First-principles data

1. Re4Hf9Si (space group #194): r2SCAN magnetic moment 0.00 Bohr magnetons per atom
2. Mn5O8 (space group C2/m): PBE+U magnetic moment 1.46 Bohr magnetons per atom